Computed values

interstitial Cu near the interface of SiO2 on Si0.75Ge0.25(001) strained to Si (2.3 Å into the Si0.75Ge0.25 from interface 2, bonded to 1 Ge + 5 Si at charge +1) was studied in TASK (remark: one site in one model; shallow levels aren't counted), where its stable charge state for EF from EV to EC in Si₀.₇₅Ge₀.₂₅ equals 1 e.